We ran TASK on tungsten monohydride [P6<sub>3</sub>/mmc] (under biaxial strain of -4.5% in the (0001) plane) and found that its density of states within about 0.2 eV of the Fermi level is 0.394 states/eV per atom and its mean Fermi velocity is 5.283 10⁵ m/s. When TiMoSSe<sub>3</sub> [P3m1] (under biaxial strain of +0.8% in the (0001) plane) is calculated with rVV10, the density of states within about 0.2 eV of the Fermi level is 0.419 states/eV per atom, the energy relative to the unstrained cell is 1.585 meV/atom and the mean in-plane stress, positive in tension is 1.402 GPa. We ran PBEsol on CuAl2-type In<sub>2</sub>Cu ([001], [100] shear strain component = +3%) and found that its density of states within about 0.2 eV of the Fermi level is 0.369 states/eV per atom, its energy relative to the unstrained cell is 1.130 meV/atom and its shear stress is 0.729 GPa. We ran HSE06 on NbWMo<sub>4</sub> [Cmm2] and found that its density of states within about 0.2 eV of the Fermi level is 0.404 states/eV per atom. We ran r²SCAN on copper dialuminide [Cmcm] and found that its density of states within about 0.2 eV of the Fermi level is 0.332 states/eV per atom, its Drude plasma energy (mean over directions) is 9.721 eV and its resistivity times mean free path, ρλ (mean over directions) is 6.495 10⁻¹⁶ Ω m². When LaTa2Ir2 [I4/mmm] is calculated with HSE06, the density of states within about 0.2 eV of the Fermi level is 0.544 states/eV per atom, the shear modulus (Hill average) is 62.94 GPa, the Young's modulus (Hill average) is 167.4 GPa, the elastic constant C11 is 278.3 GPa, the elastic constant C12 is 131.4 GPa and the elastic constant C13 is 118.0 GPa. We ran BLYP on AgGaSn [Fmmm] (with the lattice vectors of CuGaSn) and found that its density of states within about 0.2 eV of the Fermi level is 0.358 states/eV per atom. We ran LDA+SOC on L21 TaNi<sub>2</sub>Ga and found that its density of states within about 0.2 eV of the Fermi level is 0.564 states/eV per atom and its mean Fermi velocity is 3.576 10⁵ m/s. We ran HSE12s+SOC on BaScAu<sub>2</sub> [P4/mmm] and found that its density of states within about 0.2 eV of the Fermi level is 0.646 states/eV per atom and its mean Fermi velocity is 4.431 10⁵ m/s. When CaLaZnIn [F-43m] is calculated with AM05, the density of states within about 0.2 eV of the Fermi level is 0.537 states/eV per atom and the mean Fermi velocity is 4.293 10⁵ m/s. We ran PBEsol on TaVWRu [P4mm] (-1.5% uniaxial strain along [110]) and found that its density of states within about 0.2 eV of the Fermi level is 0.517 states/eV per atom, its mean Fermi velocity is 3.372 10⁵ m/s, its energy relative to the unstrained cell is 2.942 meV/atom and its uniaxial stress, positive in tension is -4.133 GPa. When zirconium ditelluride [R-3m] is calculated with r²SCAN+rVV10, the density of states within about 0.2 eV of the Fermi level is 0.216 states/eV per atom and the mean Fermi velocity is 4.318 10⁵ m/s. When Ti<sub>2</sub>TaRe<sub>3</sub> [P3m1] is calculated with HSE06, the density of states within about 0.2 eV of the Fermi level is 0.578 states/eV per atom. We ran HSE12+SOC on In4NAs3 [Amm2] (on the lattice of In4NP3) and found that its density of states within about 0.2 eV of the Fermi level is 0.050 states/eV per atom. We ran PBEsol on Cr2Mn [Cmcm] (+0.8% biaxial strain in the (010) plane) and found that its density of states within about 0.2 eV of the Fermi level is 1.230 states/eV per atom, its energy relative to the unstrained cell is 2.010 meV/atom and its mean in-plane stress, positive in tension is 3.688 GPa. When In2SeS [R3m] (on the lattice of Y2SeS) is calculated with HSE06, the density of states within about 0.2 eV of the Fermi level is 0.068 states/eV per atom. We ran SCAN on La<sub>2</sub>Cu [P-3m1] and found that its density of states within about 0.2 eV of the Fermi level is 0.974 states/eV per atom. We ran HSE06 on LaCuGa [C2/m] and found that its density of states within about 0.2 eV of the Fermi level is 0.514 states/eV per atom. When HfZr<sub>2</sub>Ru<sub>3</sub> [P4/mmm] (uniaxial strain ε = -1.5% along [001]) is calculated with AM05, the density of states within about 0.2 eV of the Fermi level is 0.291 states/eV per atom, the energy relative to the unstrained cell is 3.951 meV/atom and the uniaxial stress, positive in tension is -4.953 GPa. We ran LDA on CrCuTe4 [P2/m] (+3% biaxial strain in the (100) plane) and found that its density of states within about 0.2 eV of the Fermi level is 0.425 states/eV per atom, its spin polarisation near the Fermi level is -28.77 % and its largest spin moment on one atom is 2.860 μB. We ran TASK on Ga<sub>2</sub>Al<sub>2</sub>PBi<sub>3</sub> [Amm2] and found that its density of states within about 0.2 eV of the Fermi level is 0.029 states/eV per atom. We ran TPSS on bismuth oxytelluride [I4/mmm] (under biaxial strain of +1.6% in the (001) plane) and found that its density of states within about 0.2 eV of the Fermi level is 0.060 states/eV per atom, its energy relative to the unstrained cell is 5.183 meV/atom and its mean in-plane stress, positive in tension is 2.571 GPa. We ran OFR2 on Ta<sub>2</sub>WSiC<sub>4</sub> [P3m1] (under biaxial strain of -1.6% in the (0001) plane) and found that its density of states within about 0.2 eV of the Fermi level is 0.485 states/eV per atom, its energy relative to the unstrained cell is 7.137 meV/atom and its mean in-plane stress, positive in tension is -5.492 GPa. When WRu<sub>2</sub>Co [P4/mmm] is calculated with MS2, the density of states within about 0.2 eV of the Fermi level is 0.742 states/eV per atom and the mean Fermi velocity is 4.159 10⁵ m/s. We ran LDA (VWN) on SrMgAg<sub>2</sub>In<sub>2</sub> [P-3m1] and found that its density of states within about 0.2 eV of the Fermi level is 0.429 states/eV per atom. We ran HSE06 on Cu2Ag2Al [I4/mmm] and found that its density of states within about 0.2 eV of the Fermi level is 0.215 states/eV per atom. When Y<sub>3</sub>CuIn<sub>2</sub>Al<sub>3</sub> [P-62m] is calculated with LDA, the density of states within about 0.2 eV of the Fermi level is 0.459 states/eV per atom. We ran OFR2 on zirconium digermanide [Fddd] and found that its density of states within about 0.2 eV of the Fermi level is 0.324 states/eV per atom. When 3R-tantalum diselenide [R3m] ([1-100], [11-20] shear strain component = +3%) is calculated with r²SCAN, the density of states within about 0.2 eV of the Fermi level is 0.758 states/eV per atom and the mean Fermi velocity is 2.753 10⁵ m/s. We ran PBEsol+D3(BJ) on lithium gallium telluride [P3m1] and found that its density of states within about 0.2 eV of the Fermi level is 0.224 states/eV per atom and its mean Fermi velocity is 3.540 10⁵ m/s. When HfTaNbC2 [Imm2] (+2% biaxial strain in the (001) plane) is calculated with r²SCAN, the density of states within about 0.2 eV of the Fermi level is 0.316 states/eV per atom, the energy relative to the unstrained cell is 17.54 meV/atom and the mean in-plane stress, positive in tension is 9.791 GPa. We ran LDA on ZrNbW<sub>2</sub>C<sub>2</sub> [Pm] and found that its density of states within about 0.2 eV of the Fermi level is 0.398 states/eV per atom.